Calculated properties

## Al4Se3SH4 [P1, #1]
r2SCAN+D3(BJ) results
formation energy from the elements: -0.57 eV/atom

## NaSrScF6 [P312]
DFT (LDA) results
mean atomic volume: 14.6 Å³ per atom

## SrAlO3 [Pm-3m, #221]
BEEF-vdW results
mean atomic volume: 11.4 Å³ per atom

## Ag2Ga2S3Te [C2, #5], -1.5% equibiaxial strain in (001)
hybrid DFT (HSE06) results
remark: without LO-TO splitting
maximum zone-center phonon frequency (no LO-TO splitting): 356 cm-1